Calculated properties

| Crystal | Case | Theory | Remark | Total electron-impact ionization cross section at 20 eV [Å²] | Total electron-impact ionization cross section at 30 eV [Å²] | Total electron-impact ionization cross section at 50 eV [Å²] | Total electron-impact ionization cross section at 70 eV [Å²] | Total electron-impact ionization cross section at 100 eV [Å²] | Total electron-impact ionization cross section at 200 eV [Å²] |
|---|---|---|---|---|---|---|---|---|---|
| gaseous BiF5 | name: bismuth pentafluoride | binary-encounter-Bethe (BEB) theory on G0W0 levels//ωB97X-D3(BJ) | not checked against measurements | 1.16 | 3.99 | 7.13 | 8.49 | 9.13 | 8.40 |